First-principles data

According to transition-state theory on HSE06-D3(BJ)//r2SCAN+rVV10, bis(cyclopentadienyl)dihydridomolybdenum adsorbed on a full inhibitor layer of bis(dimethylamino)dimethylsilane (bound by SiMe2(NMe2)2 + H* → SiC4H12N* + C2H7N; 2.1 per nm²) on a-SiO2 with a surface OH coverage of 4.1 per nm² (at a gas pressure of 10 Pa, in a 1.45 nm² simulation cell) (remark: not checked against measurements; one patch of a glass that a learned potential made; the slab has a lower form; with estimated vibrations) has a log10 of the equilibrium fractional coverage by the intact molecule, ignoring reactions (250 °C) of -5.5.